Simulation summary

Q: What does r2SCAN+rVV10 give for Pb₂SnF₆ (P2₁/m, No. 11) (remark: without LO-TO splitting)?
A: The highest-frequency Γ mode without LO–TO splitting is 401 cm^-1.